CaZnGa$_{2}$ (#63)
functional: DFT-PBEsol
Debye temperature from elastic constants: 293.1 K

LaCuSb (#194)
functional: DFT-PBEsol
Debye temperature from elastic constants: 288.9 K

Al$_{4}$NP$_{2}$As (#25)
functional: PET-MAD-S 1.6 (machine-learned potential)
Debye temperature from elastic constants: 558.1 K

Sn2GeSi5 (Pmm2)
functional: DFT-PBEsol
Debye temperature from elastic constants: 388.3 K

NaLi2O9 (Imm2)
functional: SevenNet-0 (machine-learned potential)
remark: doubtful: it relaxed to a cell whose proportions differ from the given one's by over 8%
Debye temperature from elastic constants: 303.6 K

Ca$_{3}$PIBr$_{2}$ (#123)
functional: hybrid DFT (HSE06)
Debye temperature from elastic constants: 279.1 K

SrN$_{3}$I (#11)
functional: DFT-PBEsol
Debye temperature from elastic constants: 252.1 K

MnCN2 (P-6m2)
functional: PET-OMat-S (machine-learned potential)
Debye temperature from elastic constants: 536.2 K

Ti$_{5}$CrSe$_{6}$ (#162)
functional: MACE-MPA-0 (machine-learned potential)
Debye temperature from elastic constants: 384.7 K

Ta$_{2}$Nb$_{2}$CN$_{3}$ (#38)
functional: DFT-PBEsol
Debye temperature from elastic constants: 647.2 K

Li$_{2}$Be$_{2}$PSb (#99)
functional: DFT-PBEsol
Debye temperature from elastic constants: 377.0 K

MnRuNiAl (#216)
functional: DFT-PBEsol
Debye temperature from elastic constants: 500.2 K

LaCuPdIn (#160)
functional: DFT-PBEsol
Debye temperature from elastic constants: 224.6 K

Pt$_{2}$PdB (#74)
functional: DFT-PBEsol
Debye temperature from elastic constants: 248.1 K

RhCd$_{2}$ (#123)
functional: MACE-MPA-0 (machine-learned potential)
Debye temperature from elastic constants: 241.8 K

Rb2KAu3Bi2 (R-3m)
functional: DFT (r2SCAN)
Debye temperature from elastic constants: 98.65 K

Mg$_{2}$Zn$_{3}$SSe$_{4}$ (#160)
functional: DFT-PBEsol
Debye temperature from elastic constants: 267.0 K

RbSnAs (P3m1)
functional: DFT-PBEsol
Debye temperature from elastic constants: 184.8 K

ordered Mg$_{0.6}$Zn$_{0.4}$Se (#119)
functional: DFT-PBEsol
Debye temperature from elastic constants: 246.7 K

Hf2GaN (R3m)
functional: DFT-PBEsol
Debye temperature from elastic constants: 397.0 K

Ga$_{3}$AlSb$_{3}$N (#25)
functional: hybrid DFT (HSE06)
Debye temperature from elastic constants: 303.3 K

TaIrTiAl (#216)
functional: DFT-PBEsol
remark: not the ground state
Debye temperature from elastic constants: 348.5 K

Au$_{3}$Sn$_{4}$ (#12)
functional: hybrid DFT (HSE06)
Debye temperature from elastic constants: 154.3 K

Sr5SSe4 (I4/mmm)
functional: DFT-PBEsol
Debye temperature from elastic constants: 278.2 K